Computed values

Ag9BS6 (P1), electrons
functional: HSE06 + SOC
Seebeck coefficient at 300 K (doping 1e+18 per cm³): -280 μV/K
Seebeck coefficient at 300 K (doping 1e+19 per cm³): -114 μV/K
Seebeck coefficient at 300 K (doping 1e+20 per cm³): -30 μV/K

SrLaAl3O7 (Cmm2, No. 35), holes
functional: r2SCAN + SOC
remark: The holes are so heavy that they may hop rather than move in bands, which the calculation assumes
Seebeck coefficient at 300 K (doping 1e+18 per cm³): 732 μV/K
Seebeck coefficient at 300 K (doping 1e+19 per cm³): 534 μV/K
Seebeck coefficient at 300 K (doping 1e+20 per cm³): 338 μV/K
Seebeck coefficient at 300 K (doping 1e+21 per cm³): 150 μV/K

BiGa2BO6 (C2/c), electrons
functional: r2SCAN + SOC
Seebeck coefficient at 300 K (doping 1e+18 per cm³): -659 μV/K
Seebeck coefficient at 300 K (doping 1e+19 per cm³): -461 μV/K
Seebeck coefficient at 300 K (doping 1e+20 per cm³): -264 μV/K
Seebeck coefficient at 300 K (doping 1e+21 per cm³): -86 μV/K

AgScSnS4 (Imma), holes
functional: HSE06 + SOC
Seebeck coefficient at 300 K (doping 1e+18 per cm³): 547 μV/K
Seebeck coefficient at 300 K (doping 1e+19 per cm³): 350 μV/K
Seebeck coefficient at 300 K (doping 1e+20 per cm³): 171 μV/K
Seebeck coefficient at 300 K (doping 1e+21 per cm³): 70 μV/K

Rb2SiF6 (Fm-3m, No. 225), electrons
functional: r2SCAN + SOC
Seebeck coefficient at 300 K (doping 1e+18 per cm³): -414 μV/K
Seebeck coefficient at 300 K (doping 1e+19 per cm³): -222 μV/K
Seebeck coefficient at 300 K (doping 1e+20 per cm³): -73 μV/K

Y2Zr8O19 (P-4m2), electrons
functional: r2SCAN + SOC
Seebeck coefficient at 300 K (doping 1e+18 per cm³): -440 μV/K
Seebeck coefficient at 300 K (doping 1e+19 per cm³): -242 μV/K
Seebeck coefficient at 300 K (doping 1e+20 per cm³): -63 μV/K

Cu2ZrSeS2 (C2/m, No. 12), holes
functional: HSE06 + SOC
Seebeck coefficient at 300 K (doping 1e+18 per cm³): 438 μV/K
Seebeck coefficient at 300 K (doping 1e+19 per cm³): 245 μV/K
Seebeck coefficient at 300 K (doping 1e+20 per cm³): 98 μV/K
Seebeck coefficient at 300 K (doping 1e+21 per cm³): 53 μV/K

SrB4O6F2 (P-1, No. 2), electrons
functional: r2SCAN + SOC
Seebeck coefficient at 300 K (doping 1e+18 per cm³): -438 μV/K
Seebeck coefficient at 300 K (doping 1e+19 per cm³): -245 μV/K
Seebeck coefficient at 300 K (doping 1e+20 per cm³): -86 μV/K